Simulation summary

WC gives the (111) surface of Li2PtH6 in Fm-3m (11.4 Å film) an ionization potential (IP) of 6.33 eV.

vdW-DF3-opt1 gives Li-site W in Li1 Zr3 in I4/mmm, No. 139 (1 in 8) a density of electronic states g(E) within roughly 0.4 eV on either side of the Fermi level of 1.123 states/eV per atom.

mBEEF predicts that neutral antisite W on the Co sublattice in Co3 Ru3 W2 in P-6m2, No. 187 (24-atom cell, from the pure elements) (remark: doubtful: it includes the strain energy of another functional's geometry) has a defect formation energy of 0.58 eV.

PBEsol gives a (0001) slab of Ag3 Au2 (about 12 Å thick ({111} on the underlying cubic axes), with Cu for the outermost Ag) a theoretical bandgap of 0.00 eV.

r²SCAN+SOC predicts that a (110) slab of Ga1 Ge2 Sb1 in I-42d, No. 122 (4.2 Å film) (remark: doubtful: it includes the strain energy of another functional's geometry) has a surface energy of 0.73 J m⁻².

PBEsol predicts that In-site Cr in orthorhombic InS in Pnnm, No. 58 (1 in 16) has an a-axis lattice constant of 3.990 Å, a cell length b of 11.08 Å, a cell length c of 3.959 Å, an average distance from the impurity site to the 4 nearest atoms of 2.395 Å and a relative change in volume per atom of -5.156 %.

BEEF-vdW gives a (001) slab of Au1 Li2 Sn2 in I4_1/amd, No. 141 (19.6 Å film) a workfunction of 4.00 eV.

HSE06 gives a (11-20) slab of Ag3 Al3 Cu2 in R3m, No. 160 (4.2 Å film) (remark: doubtful: it includes the strain energy of another functional's geometry) a surface energy of 1.02 J m⁻².

PBEsol gives neutral antisite Te on the Ga sublattice (site 1 of 2) in Ga3 In4 Se1 Te6 in P-1, No. 2 (28-atom cell) a density of electronic states g(E) within roughly 0.4 eV on either side of the Fermi level of 0.427 states/eV per atom.

r²SCAN+D3(BJ) predicts that the (0001) surface of RhZn2Ga in P63/mmc (11.9 Å film) has a density of electronic states g(E) within roughly 0.2 eV on either side of the Fermi level of 0.467 states/eV per atom.

LDA predicts that Pb-site Ag (3-fold site) in minium (Pb3O4) (1 in 12) has a total spin moment ms of the cell of 1 μB and a largest local spin magnetic moment μ_spin of 0.354 μB.

SevenNet-l3i5 (machine-learned potential) gives La4 P1 Sb3 in Cmmm, No. 65 a shear modulus (VRH average) of 28.19 GPa, a Hill Young's modulus EH of 72.52 GPa, a largest normal-mode wavenumber at the simulation cell's Brillouin-zone center of 186.6 cm-1, a polycrystalline Poisson's ratio ν (Hill average) of 0.286, a polycrystalline longitudinal sound velocity of 3.976 km s⁻¹ and a vt (polycrystal) of 2.175 km s⁻¹.

r²SCAN+rVV10 gives a (010) slab of Mg1 Ni2 Zr1 in Amm2, No. 38 (8.4 Å film) a surface energy of 1.93 J m⁻².

PBEsol predicts that Zn-site Cu (site 3 of 4) in S3 Se1 Zn4 in R3m, No. 160 (1 in 16) has a ΔE_sub of 1.65 eV.

OFR2 predicts that a (001) slab of epsilon-Au3In (20.5 Å film) (remark: doubtful: it includes the strain energy of another functional's geometry) has a surface energy of 0.69 J m⁻².

PBEsol predicts that Ge3 Ni2 Rh1 Sc3 in Amm2, No. 38 has a density of electronic states g(E) within roughly 0.4 eV on either side of the Fermi level of 0.528 states/eV per atom.